DFT results

formula  symmetry  case  theory  remark  result
Cd2AsCl  P3m1, trigonal  at 1.5 GPa  PBE+D3(BJ)  without LO-TO splitting  maximum zone-center phonon frequency (no LO-TO splitting) 214 1/cm
Ga2InScO6  P-3m1, trigonal  -  PBEsol  -  formation energy per atom -2.27 eV/atom
La2TiFeO6  P4/mmm  -  revPBE  doubtful: it includes the strain energy of another functional's geometry  formation energy per atom -2.71 eV/atom
wurtzite InN  P63mc  -0.75% biaxial strain in the (0001) plane  PBEsol  -  minimum optical phonon frequency ω_min at the Γ point (imaginary modes negative) 82.24 1/cm
Cu2Mn2AsP  P4mm  -  PBEsol  not the ground state  D_calc 7.705 g/cm³; mean nearest-neighbor separation 2.302 Å; a 3.425 Å; lattice parameter c 6.300 Å; mean distance between the phosphorus site and the 9 closest atoms 2.404 Å
AuInO  P4/mmm, tetragonal  -  MS2  -  DOS near E_F (about ±0.2 eV) 0.345 states/eV per atom
HfTaNb2C4  P-6m2  -0.75% uniaxial strain along [0001]  PBE  -  atomic volume 13.5 Å^3/atom
GaRu2EuAs  I4mm, tetragonal  -  PBE  -  magnetic moment 1.37 μB per atom